Computed values

## BaMo(PO₄)₂ [P-3, No. 147]
r²SCAN+U results
A^U: 0.74

## AgCuCdSnSe₄ [I-4, No. 82]
r²SCAN+rVV10 results
√⟨u²⟩ per Cartesian component for Ag at 0 K: 0.056 Å
√⟨u²⟩ per Cartesian component for Cu at 0 K: 0.057 Å
√⟨u²⟩ per Cartesian component for Cd at 0 K: 0.049 Å
√⟨u²⟩ per Cartesian component for Sn at 0 K: 0.041 Å
√⟨u²⟩ per Cartesian component for Se at 0 K: 0.046 Å

## Cu₂CdSiS₄ [I-42m, No. 121]
GW (G0W0@r²SCAN) results
calculated minimum direct band gap: 2.31 eV
calculated fundamental gap including spin–orbit effects: 2.28 eV
calculated direct band gap with SOC: 2.28 eV
experiment: Cu2CdSiS4 (orthorhombic, Pmn21): band gap = 2.45 eV

## Zr₂NiIr [Pmn2₁, No. 31], Mössbauer signal from 193Ir nuclei
DFT-r2SCAN results
quadrupole splitting (QS) at the Ir site: 3.62 mm/s
electric field gradient V_zz at Ir: 22.0 ×10²¹ V/m²
asymmetry parameter of the electric field gradient at Ir: 0.64

## Cs₂RbO [C2/m, No. 12]
r²SCAN+rVV10 results
total magnetic moment per atom: 0.00 μ_B/atom

## In₂AsP/a-Ti₀.₇Sc₀.₃O₁.₈₅ interface
DFT-r2SCAN results
remark: a learned potential made the glass; this method failed its lab check
density of the dielectric: 3.511 g/cm3
ε_∞ of the gate dielectric: 4.641

## CaCuP₄O₁₂ [C2/c, No. 15], at 300 K
DFT-r2SCAN results
median lifetime of the phonons responsible for heat conduction: 4.6 ps

## Y3CuGeSe7 [P63]
r²SCAN with spin–orbit coupling results
intrinsic a-axis thermopower at 600 K: -59 μV K⁻¹
Seebeck coefficient along c at zero doping and T = 600 K: -1132 μV K⁻¹

## SrZrTiIr2 [I-4m2]
DFT-r2SCAN results
electric field gradient V_zz at Ir: -30.9 ×10²¹ V/m²
asymmetry parameter of the electric field gradient at Ir: 0.18
Ir quadrupolar coupling magnitude: 611 MHz
highest pure quadrupole resonance frequency of iridium: 307 MHz

## La₄ZnN₂ [Cmcm, No. 63]
DFT-r2SCAN results
electric field gradient V_zz at Zn: 3.57 ×10²¹ V/m²
asymmetry parameter of the electric field gradient at Zn: 0.99
Zn quadrupolar coupling magnitude: 10.5 MHz
highest pure quadrupole resonance frequency of zinc: 2.79 MHz

## monolayer BiOCl on NiSi2(110)
r²SCAN+rVV10 with HSE06 band edges results
remark: this method failed a lab check: a barrier's change between two contacts, against spectra
Schottky barrier to the conduction band: -0.183 eV

## rhombohedral BaTiO₃ (11-20)/tetragonal MgAs₄ (100) heterostructure
r²SCAN+rVV10 with HSE06 band edges results
VBO (BaTiO₃ − MgAs₄): -2.67 eV
CBO (BaTiO₃ − MgAs₄): -0.41 eV